Computed values

Compound & Case & Theory & Remark & Result \\
\hline
SiO2(101) (α-cristobalite, single SiOH: 4.9 nm⁻²) & C atom (in C5MoO5; bonded to O and Mo; C-O 1.15 Å, C-Mo 1.96 Å) of the adsorbed product of the step Mo(CO)6 → Mo(CO)5* + CO, coverage 0.61 per nm² & PBEsol ΔSCF on r2SCAN+rVV10 geometries & not checked against measurements; the product may have lower forms & core-level C 1s binding-energy shift (relative to C bonded to O and Mo in gaseous hexacarbonylmolybdenum) -1.60 eV \\
bare Ru(0001) & C atom (bonded to 3 H and N; one of 6 alike) of intact adsorbed SiH(NMe2)3, coverage 0.99 per nm² & PBEsol ΔSCF on r2SCAN+rVV10 geometries & not checked against measurements; at best metastable, as a reacted form is lower & ΔEB(C 1s) relative to gas-phase 3DMAS (C bound to 3 H and N), with Φ of the adsorbate-free surface added to the adsorbate's EB -0.20 eV \\